First-principles data

Zr2Ru3Si4 [C2/c] was studied in r²SCAN, where its mean Bader basin volume (Zr) equals 13.5 Å³, its mean Bader basin volume (Ru) equals 17.8 Å³ and its mean Bader basin volume (Si) equals 13.3 Å³.